compound, space group, case, functional, result, measured
2H-SiC, P63mc, +1.5% shear strain between [1-100] and [0001], GW (G₀W₀@PBE), calculated E_gap 3.10 eV, "unstrained SiC (2H, P63mc): band gap 3.3 eV (298 K, indirect, approximate)"
TaNbSb2, Pc, -, SevenNet-0+D3(BJ) (machine-learned potential), mean atomic volume 20.4 Å³ per atom, -